Calculated properties

When the reaction [C2H3O2]* + Mo(C6H6)2 → [C2H3O2]Mo(C6H6)* + C6H6 at a full inhibitor layer of acetic acid (bound by AcOH + OH* → C2H3O2* + H2O; 3.4 per nm²), less one molecule per cell, on amorphous SiO2 with 4.1 OH per nm² (1.45 nm² cell, gas at 10 Pa) is calculated with transition-state theory on optB88-vdW//r2SCAN+rVV10 (remark: not checked against measurements; a structure isn't fully relaxed; from a constrained structure, not a true saddle; one patch of a glass that a learned potential made; the slab has a lower form; with estimated vibrations), the log10(r_net / s⁻¹) per site at 150 °C, competing reactions neglected is -10.3, the log10(r_net / s⁻¹) per site at 250 °C, competing reactions neglected is -8.4 and the log10(r_net / s⁻¹) per site at 350 °C, competing reactions neglected is -7.1.